Computed values

| compound | space group | case | functional | remark | G0W0 ionization potential [eV] | electron affinity from one-shot GW [eV] |
|---|---|---|---|---|---|---|
| CuPN2 | I-42d | (102) surface | band alignment in G0W0 (on r2SCAN's bands) | a learned potential puts a cut that couldn't be used 0.13 J/m² lower | 6.13 | 3.35 |